Computed values

When a surface Ge atom (bonded to 3 Ge, and to N of the adsorbate; 0.4 Å below the adsorbate-free surface's top heavy atom; one of 3 alike) beside reacted Sn(NMe2)4 (split into C6H18N3Sn (on Ge) and C2H6N (on Ge)) on bare Ge(100) slab with p(2×2) dimer buckling (0.78 nm⁻² coverage) is calculated with PBEsol ΔSCF on r2SCAN+rVV10 geometries (remark: its lab check passed, but had no case like this; a 3p hole stands in for the 3d one; other products may be lower), the Ge 3d5/2 binding energy (referenced to the vacuum level of the adsorbate-free surface, calibrated to one measured line) is 34.11 eV and the EB(Ge 3d5/2) − EB(substrate Ge 3d5/2) is 0.29 eV.
When the gas-phase reaction between Si(CH₃)₄ and atomic H yielding Si(CH₂)(CH₃)₃ and H₂ by abstraction is calculated with PBE0-D3(BJ)//ωB97X-D3(BJ), the ΔrH(298 K) is -3.6 kJ/mol.